Na4CoPd3O8 (C2/m) by r²SCAN+U -> shortest Co–O distance 1.90 angstrom, shortest Pd–O distance 2.01 angstrom, shortest Na–O distance 2.26 angstrom
Ga3Pt4CaBa2 (P-4m2, #115) by DFT-r2SCAN -> V_zz at the Ba nucleus -7.12 ×10²¹ V/m², EFG asymmetry (Ba) 0.35, absolute value of the nuclear quadrupole coupling constant of barium 40.6 MHz, max. NQR freq. (Ba) 20.7 MHz, V_zz at the Ca nucleus 3.08 ×10²¹ V/m², EFG asymmetry (Ca) 0.00